Calculated properties

Cl6TeTl2 (Fm-3m)
functional: r2SCAN+rVV10
valence-band separation Ev1 − Ev2: 0.99 eV

MgIn2Se4 (Fd-3m)
functional: r2SCAN+rVV10
valence-band separation Ev1 − Ev2: 0.00 eV

BeO3Si (Ibam)
functional: r²SCAN
valence-band separation Ev1 − Ev2: 0.52 eV

CsMg4Sb3 (P4/mmm)
functional: r2SCAN+rVV10
valence-band separation Ev1 − Ev2: 0.00 eV

F6KMg2Tl (P4/mmm)
functional: r²SCAN
valence-band separation Ev1 − Ev2: 1.90 eV

gamma-germanium nitride
functional: r²SCAN
valence-band separation Ev1 − Ev2: 0.00 eV

Cl6NaTeTl (P-31c)
functional: r2SCAN+rVV10
valence-band separation Ev1 − Ev2: 0.39 eV

Bi2GaNaRb2 (Ibam)
functional: r2SCAN+rVV10
valence-band separation Ev1 − Ev2: 0.07 eV

Tl3NbSe3S (R3m)
functional: r2SCAN+rVV10
valence-band separation Ev1 − Ev2: 0.35 eV

Br4F2Rb2Th (C2/m)
functional: r2SCAN+rVV10
valence-band separation Ev1 − Ev2: 0.26 eV

F5NSr4 (Immm)
functional: r²SCAN
valence-band separation Ev1 − Ev2: 0.39 eV

disulfur dibromide (S2Br2) (Aea2)
functional: r2SCAN+rVV10
valence-band separation Ev1 − Ev2: 0.00 eV

HgZnTe2 (Cm)
functional: r2SCAN+rVV10
valence-band separation Ev1 − Ev2: 0.01 eV

CaCs3F9Zn2 (P-3m1)
functional: r²SCAN
valence-band separation Ev1 − Ev2: 0.00 eV

As2PSbSr6 (P21/c)
functional: r2SCAN+rVV10
valence-band separation Ev1 − Ev2: 0.00 eV

Cs2TiSe3 (C2/m)
functional: r2SCAN+rVV10
valence-band separation Ev1 − Ev2: 0.01 eV

Tl3Pr2AcS6 (C2/m)
functional: r2SCAN+rVV10
valence-band separation Ev1 − Ev2: 1.05 eV

Ag7PS6 (P213)
functional: r²SCAN
valence-band separation Ev1 − Ev2: 0.00 eV

CeO8UY2 (Pmmm)
functional: r²SCAN
valence-band separation Ev1 − Ev2: 0.31 eV

Mg2N3V (Cmc21)
functional: r²SCAN
valence-band separation Ev1 − Ev2: 0.00 eV

Na2UO2Cl4 (C2/m)
functional: r2SCAN+rVV10
valence-band separation Ev1 − Ev2: 0.00 eV

Ag2F8InLa (P2/m)
functional: r²SCAN
valence-band separation Ev1 − Ev2: 0.06 eV

BaMgS3Zn (Cmcm)
functional: r²SCAN
valence-band separation Ev1 − Ev2: 0.06 eV

Ac2K3LaS6 (C2/m)
functional: r2SCAN+rVV10
valence-band separation Ev1 − Ev2: 0.00 eV